Calculations on rhombohedral silver chloroplatinate (#148) with r2SCAN+rVV10 yield a splitting of the top two valence bands of 0.00 eV.
With r2SCAN+rVV10, we obtain for monoclinic Cs2CeCl4F2 (#12) a splitting of the top two valence bands of 0.00 eV.